As measured, Ba2ZnWO6 (Fm-3m) has a static permittivity of 28.1 (ceramic, at 8 GHz, sintered at 1340 C). Within hybrid DFT (HSE06), Ba2ZnWO6 [Fm-3m] is found to have an ε(0) of 36.5.
Within B3LYP, L12 Pd3Y [Pm-3m] is found to have a net magnetization of 0.00 Bohr magnetons per atom.